1. β-Si₃N₄(0001) with NH₂ and NH coverages of 6.0 and 6.0 nm⁻², gain peak (mostly the scissor of NH2 bonded to Si) in the infrared difference spectrum (after less before, reacting groups only, field normal to the surface, 20 cm-1 line width) of the step N-HfCl3* + NH3 → N-HfCl2(NH2)* + HCl (earlier: HfCl4 binds at N-H and loses Cl as HCl), 1.5 nm² cell: r2SCAN+rVV10 (remark: such values missed their lab check in r2SCAN+rVV10; the product may have lower forms) vibrational frequency in the harmonic approximation 1598 cm⁻¹
2. O-site F dopant in amorphous InGaZnO (In/Ga/Zn = 2/3/1), Fermi level at the conduction band minimum, against ½F2 and ½O2: HSE06 (relaxed in HSE06) (remark: a learned potential made the glass; not checked against measurements) standard deviation of the formation energy over sites, charge state +1 0.41 eV
3. substitutional F on the O site in amorphous Ga-Zn-O (Ga:Zn = 1:1), mean over sites: DD-PBE0 (remark: a learned potential made the glass; not checked against measurements; some of its traps are shallow in r2SCAN, and may ionise in a larger cell) (+/−) transition level below the conduction band 0.29 eV
4. wurtzite Al₀.₆₇Sc₀.₃₃N doped with 16.7% Y on the cation sites, (0001) film at +2% biaxial strain, one quasi-random Al24Sc16Y8N48 cell, lowest unconstrained path found for polarization reversal in 48 formula units: HSE06 on r2SCAN+rVV10 geometries calculated band gap (at the transition state) 3.0 eV
5. amorphous GaZnO_x (Ga/Zn = 1/5), Zn atom (bonded to 4 O; 3.80 Å from the defect) at an O vacancy holding one H (charge -1; as H on metal; the missing O was bonded to 1 Ga and 2 Zn; nearest metals Ga at 1.5 Å, Zn at 1.5 Å, Zn at 1.9 Å, Zn at 3.1 Å and Zn at 3.2 Å): r²SCAN (remark: not checked against measurements; a learned potential made the glass; it may ionize in a larger cell; metals trap two of the electrons, and in HSE06 such forms are almost never as stable as charge +1; without the cell's charged background, about 0.2 eV higher per unit of positive charge; with the core hole its sign may differ) initial-state Zn 1s core-level binding energy shift relative to the Zn average in the defect-free film 0.26 eV, initial-state contribution to the Zn 1s binding energy shift, referenced to the same atom with no defect present -0.10 eV
6. reaction H2* + Cl* → HCl* + H* on Ni/Si-terminated NiSi(010) (axes b < a < c): rev-vdW-DF2 TS bond distance of the cleaving H–H bond 1.16 Å, hydrogen-chlorine distance in the activated complex (bond being formed) 1.44 Å, imaginary frequency of the transition state (magnitude, rigid slab) 131 cm⁻¹, net adsorbate charge at the transition state from Bader analysis -0.66 e, ZPE(TS) − ZPE(reactant state) -0.05 eV
7. Lu-doped, O-deficient tetragonal HfO₂ (P42/nmc) with Lu on 6.25% of cation sites and compensating vacancies on 1.56% of O sites, clamped to the polar phase's (111) plane at 0% biaxial strain, in its own lowest orientation, one quasi-random Hf30Lu2O63 cell: r2SCAN+rVV10 mean qB(Lu) 2.24 e, mean qB(Hf) 2.73 e, mean qB(O) -1.37 e
8. cubic Y2O3 (space group Ia-3), Al on Y's site, charge +1, spin 1/2, on the Y site with 6 O at a mean 2.28 Å, about C1 symmetry, nucleus: Y with 6 O at 2.21 to 2.35 Å, 2.32 Å from the atom with the most spin: HSE Voronoi atomic spin population ρ -0.007 electrons, s-orbital spin population in the atom's PAW sphere -0.001 electrons, p-projected spin magnetization within the atom's PAW sphere -0.005 electrons, integrated d spin density inside the atomic PAW sphere -0.008 electrons, f component of the site's PAW-sphere spin magnetisation 0.001 electrons
9. amorphous In-Ga oxide (In:Ga = 2:1), Ga atom (neighbours O at 1.87, 1.89, 1.95 and 1.98 Å; H at 1.93 Å; nearest metal In at 3.03 Å; 1.93 Å from the defect) at an O vacancy with one H 2.6 Å away (charge -1; as H on metal; the missing O was bonded to 3 In and 1 Ga; the metals nearest to the vacant site are In at 1.7 Å, Ga at 2.2 Å, In at 2.2 Å, Ga at 2.5 Å and Ga at 3.5 Å): LAK on r2SCAN geometries (remark: such values missed their lab check; a learned potential made the glass; metals trap two of the electrons, and in HSE06 such forms are almost never as stable as charge +1) C_Q(⁷¹Ga) 10.5 MHz, asymmetry parameter of the nuclear quadrupole interaction 0.39
10. monolayer WS2, etch step O3(g) → O (on 1 S) + O2 (near the surface, with no covalent bond to it) (O3 breaking its O-O bond), 1.39 nm² cell: transition-state theory on r2SCAN+rVV10 (remark: not checked against measurements; a spin crossing wasn't calculated) log10 of the reaction rate per free site (s⁻¹) from the gas at 1 Torr and 25 °C -4.9, log10 of the reaction rate per free site (s⁻¹) from the gas at 1 Torr and 250 °C -1.5, log10 of the reaction rate per free site (s⁻¹) from the gas at 1 Torr and 600 °C 0.5, log10 of the unimolecular rate constant in s⁻¹ at 25 °C, adsorbed state to transition state 1.7, log10 of the unimolecular rate constant in s⁻¹ at 250 °C, adsorbed state to transition state 6.5, log10 of the unimolecular rate constant in s⁻¹ at 600 °C, adsorbed state to transition state 9.0
11. HfCp(NMe2)3 adsorbed on bare wurtzite ZnO(10-10), coverage 0.54 per nm², intact: r2SCAN+rVV10 (remark: partly dissociated, with a bond stretched by over 18%) Q_Bader(adsorbate), net 0.23 e, adsorption-induced vacuum level shift -0.73 eV
12. interstitial O near the HfSiO₄/Si(001) interface, 0.8 Å into the Si from interface 2, the lower (001) face of Si against HfSiO4, bonded to 2 Si at charge 0, bonded to 1 Hf + 1 Si at charge -2: HSE (remark: one site in one model; one charge is only metastable; includes a wider rearrangement of the stack; the defect moves or rebonds away from this site; its depth differs with its charge; this method missed its lab check; includes rebonding) offset ΔQ of the potential energy minima in the configuration coordinate diagram, -1/-2 13.3 amu^½ Å
13. the reaction SiH3CH3* → CH3* + SiH3* on Si-terminated PtSi(011) (axes b < a < c) precovered with 15.8 Si per nm², 1.58 nm² cell: rev-vdW-DF2 (remark: this method missed its lab check on clean surfaces' barriers; the search may have missed a lower arrangement of the layer) forward barrier Ea,fwd, referenced to the adsorbed reactant 1.80 eV, transition-state energy referenced to the vapor-phase reactant 1.46 eV
14. Si-Si bond cleavage in SiH(OSiH₃)₂-SiH₃ (a cluster model of the native oxide on silicon) by OH⁻ in aqueous solution, 3 further explicit waters, etchant at 1 mol/L, associative path: r2SCAN-D4/SMD//B3LYP-D4 (remark: this method missed its lab check; the change with temperature is unreliable) per-bond log10 TST rate (rate in s⁻¹) for 1 M etchant at T = 80 °C 6.6
15. Si₀.₅Ge₀.₅(100)-(2×1):H surface with one H bonded to each dimer atom, recoil ejection of Si from the surface, kick along the outward normal to the Si atom, which has 3 Si-Ge and 1 Si-Si bonds to the surface and lies 2.69 Å below the highest atom, 1.22 nm² cell at 0 K, one trajectory after a recoil of 11.6 eV: r2SCAN molecular dynamics backward pull on the Si atom 6.16 fs into the trajectory 4.86 eV/Å, backward pull on the Si atom 13.05 fs into the trajectory 4.05 eV/Å, backward pull on the Si atom 19.52 fs into the trajectory 2.05 eV/Å, backward pull on the Si atom 27.62 fs into the trajectory 1.05 eV/Å, backward pull on the Si atom 36.2 fs into the trajectory 1.47 eV/Å, backward pull on the Si atom 45.46 fs into the trajectory 2.03 eV/Å
16. rutile GeO2 (space group P42/mnm), Cr on Ge's site, charge 0, spin 1, about D2h symmetry, nucleus: Ge with 6 O at 1.87 to 1.91 Å, 3.43 Å from the atom with the most spin, mean of 4 alike: PBEsol on HSE06 geometries ⁷³Ge quadrupolar coupling constant 16.0 MHz, Voronoi atomic spin population ρ 0.003 electrons
17. Ge(100)-(2×1), with one I on each dimer atom, etch step (*Ge)2(*GeI)GeI + I(g) → (*Ge)2GeI2 + *GeI• (I• breaking the Ge-Ge dimer bond), 1.28 nm² cell: r2SCAN+rVV10 (remark: this method missed its lab check on barriers; a barrierless path may exist; its electronic state is in doubt; semilocal DFT tends to lower or remove radicals' barriers) activation energy Ea, referenced to the adsorbed state 0.79 eV, effective barrier, defined as the largest rise from any state to a later state 0.79 eV
18. the gas-phase protolysis Sn(CH3)4 + HI → Sn(CH3)3I + CH4: transition-state theory with Eckart tunneling on PW6B95-D3(BJ)//ωB97X-D3(BJ) (remark: the same calculation in ωB97M-V missed its lab check on rates) log10(k∞/cm³ molecule⁻¹ s⁻¹) at 100 °C -23.2, log10(k∞/cm³ molecule⁻¹ s⁻¹) at 200 °C -21.0, log10(k∞/cm³ molecule⁻¹ s⁻¹) at 300 °C -19.6, log10(k∞/cm³ molecule⁻¹ s⁻¹) at 400 °C -18.5
19. Si₂H₆* → SiH₃SiH₂* + H* on Co/Si-terminated CoSi(100) with 1.9 Cp/nm² preadsorbed, 1.56 nm² cell: RPBE//rev-vdW-DF2 (remark: the clean surface's value is doubtful; the clean surface's cell may differ in width) difference in gas-referenced transition-state energy between the covered and clean surfaces (covered − clean) 0.13 eV
20. SiH2Cl adsorbed on Si-terminated IrSi(011) (axes b < a < c) precovered with 2.5 CH2CHCH2 per nm², 1.57 nm² cell: rev-vdW-DF2 adsorbate net charge from Bader charge analysis 0.45 e, work function shift upon adsorption 0.11 eV, harmonic ν_max of the adsorbate 2124 cm⁻¹
21. RhAl (space group Pm3̄m, cubic), vacancy-assisted Ta migration, on Rh's site, paired with a vacancy of Rh: r²SCAN Bader atomic charge of tantalum in the transition-state configuration -0.88 e, transition-state tantalum magnetic moment 0.97 μ_B, relaxation volume at the saddle point 9.7 Å³, shortest Ta-Al interatomic distance at the saddle point 2.57 Å, shortest Ta-Rh interatomic distance at the saddle point 2.93 Å
22. SiO₂(101) (α-cristobalite, 4.9 single silanols/nm²), reaction OH* + EtOH → OEt* + H2O (surface group's replacement), 1.63 nm² cell: r2SCAN+rVV10 (remark: not checked against measurements) forward barrier from the adsorbed state 1.46 eV, transition-state energy relative to the separated reactants 0.58 eV, transition-state energy relative to the adsorbed products 1.41 eV
23. amorphous InGaO_x (In/Ga = 1/1), O atom (of a hydroxyl; neighbours Ga at 1.83 Å (which has 4 O), In at 2.16 Å (6 O), In at 2.26 Å (7 O); H at 1.110 Å; 1.11 Å from the defect) at interstitial H (charge +1; as a hydroxyl; nearest metals Ga at 2.4 Å, Ga at 2.5 Å, In at 2.6 Å, In at 2.6 Å and In at 2.7 Å): r2SCAN with half a core hole (remark: such values missed their lab check; a learned potential made the glass) O K-edge NEXAFS onset shift referenced to the same atom without the defect 0.74 eV, O K-edge XANES centroid shift (same atom, with defect minus without) 1.37 eV
24. V_O–F complex near the m-HfO₂(001)/a-SiO₂ interface, 0.7 Å into the monoclinic HfO2 from interface 1: r²SCAN (remark: one site in one model; not checked against measurements) passivation reaction energy (negative if exothermic) exchanging atoms with F2 molecules (Fermi level at mid-gap of monoclinic HfO2) -5.36 eV, passivation reaction energy (negative if exothermic) from HF, releasing 1/2 H2 (Fermi level at mid-gap of monoclinic HfO2) -2.54 eV